Simulation summary

| Formula | Space group | System | Method | Result |
|---|---|---|---|---|
| Zr2Ag | I4/mmm | +2% uniaxial strain along [100], other dimensions held | DFT-PBE | mean distance to the nearest neighbour 3.059 Å; shortest distance from Ag to its first shell of neighbours 3.059 Å; longest distance from Ag to its first shell of neighbours 3.328 Å |
| ScCo3B2 | P6/mmm | on the lattice of ErCo3B2 | DFT-PBEsol | mean distance to the nearest neighbour 2.185 Å; mean distance from the Sc site to its 20 nearest neighbours 2.879 Å |